First-principles data

Within PBEsol, the (010) facet of orthorhombic ordered Sn0.5Si0.5O2 (Cmmm, orthorhombic) (16.3 Å slab) is found to have an E_vac − E_VBM of 7.20 eV.
Within r2SCAN, tetragonal VTiC2 (P4/mmm, tetragonal) is found to have an average DOS within approximately ±0.4 eV of the Fermi level of 0.398 states/eV per atom.
A neutral vacancy on the Se sublattice (site 1 of 3) in monoclinic Cr2ZnO2Se2 (Cm, monoclinic) (pure-element reservoirs, 28-atom supercell) was studied in WC (remark: doubtful: it includes the strain energy of another functional's geometry), where its formation energy equals 2.72 eV.
Within PBE, an Al-for-Hg substitution in defect chalcopyrite Ga2HgS4 (1 of 5 replaced) is found to have a calculated maximum gap around the Fermi energy of 1.587 eV and a calculated HOMO-LUMO energy gap ΔEHL of 0.000 eV. Experiment gives undoped Ga2HgS4 (defect chalcopyrite, I-4) a band gap of 2.84 eV (298 K).
Within MS2, the (100) facet of stishovite (SiO2) (P42/mnm, tetragonal) (10.6 Å slab) is found to have an E_vac − E_VBM of 8.90 eV. When SiO2 (amorphous) is measured, the ionisation energy is 9.4 eV.
A 2D slab of W3S5Te was studied in HSE06@PBE (remark: doubtful), where its E_vac − E_VBM equals 5.24 eV.
Within SevenNet-0 (machine-learned potential), a neutral vacancy on the Y sublattice in rhombohedral Sc3YO6 (R3, rhombohedral) (pure-element reservoirs, 40-atom supercell) is found to have a formation energy of 11.57 eV.
Within PBE, the (100) facet of orthorhombic Co2ReWP2 (Pmn21, orthorhombic) (5.7 Å slab) is found to have a calculated electronic band gap of 0.00 eV.
Within PBEsol, the (11-20) facet of rhombohedral ordered SnS0.5Se0.5 (R-3m, rhombohedral) (8.3 Å slab) is found to have a surface energy of 0.28 J/m².
The (010) surface of Al3AsSb2 (Imm2) (19.0 Å film) was studied in PBEsol, where its E_vac − E_VBM equals 4.82 eV.
A Sb-for-Zn substitution in tetragonal ZnCdMg2S4 (I-42m, tetragonal) ((001)-oriented, in-plane biaxial strain of +1.2%, 1 of 4 sites doped) was studied in LDA (remark: doubtful: it includes the strain energy of another functional's geometry), where its energy of substitution equals 3.40 eV.
rhombohedral ordered Hg0.5Zn0.5S (R3m, rhombohedral) was studied in MACE-MPA-0 (machine-learned potential), where its enthalpy of formation equals -0.44 eV atom⁻¹.
Within MACE-MPA-0 (machine-learned potential), BaAg2HfO4 (C2/m) is found to have an incompressibility of 82 GPa.
The (010) facet of orthorhombic Ta2O5 (Cmmm, orthorhombic) (6.5 Å slab) was studied in PBEsol, where its calculated electronic band gap equals 1.86 eV. When bulk Ta2O5 (phase not stated) is measured, the band gap is 3.9 eV.
A sheet of 2H-WTe2 (P63/mmc) (2 layers) was studied in rev-vdW-DF2 (remark: doubtful), where its average layer-to-layer distance equals 7.107 angstrom.
Within LDA, the (100) facet of tetragonal ordered AlP0.2As0.8 (I-4, tetragonal) (17.8 Å slab) is found to have a conduction band minimum below the vacuum level of 4.45 eV.
Within r2SCAN, the (11-20) surface of Ca3S2Se (P-6m2) (4.0 Å film) is found to have an avg. NN distance rNN of 2.678 angstrom, a film thickness t from the outermost nuclear positions of 2.583 angstrom and a shortest interatomic distance of 2.638 angstrom.
A slab cut parallel to the (001) plane of SnSc2O5 (about 10 Å thick, orientation given in the ordered crystal's axes, with sulfur in place of the outermost oxygen) was studied in PBEsol, where its E_vac − E_VBM equals 6.37 eV.
triclinic Rb2H4ZnCdO2I6 (P1, triclinic) was studied in r2SCAN, where its calculated electronic band gap equals 3.30 eV.
Within PBE, a slab cut parallel to the (001) plane of Au2Pd (t ≈ 12 Å, outermost Au atoms replaced with Cu) is found to have an avg. NN distance rNN of 2.659 angstrom, a thickness between the outermost atoms of 8.981 angstrom and a substituent–host nearest-neighbor distance in the film of 2.564 angstrom.
Within LDA, a slab cut parallel to the (11-20) plane of Li (t ≈ 8 Å, outermost Li atoms replaced with Sc) is found to have a calculated electronic band gap of 0.00 eV.
Au at a substitutional site in hcp Cu (1 of 36 replaced) was studied in PBEsol, where its energy of substitution equals -0.02 eV.
Within LAK, a neutral vacancy on the Se sublattice in trigonal ZnHg2S2Se (P3m1, trigonal) (pure-element reservoirs, 24-atom supercell) (remark: doubtful: it includes the strain energy of another functional's geometry) is found to have a formation energy of 0.94 eV.
The (0001) facet of alpha-Ga2O3 (R-3c, rhombohedral) (6.7 Å slab) was studied in r2SCAN, where its surface energy equals 1.19 J/m².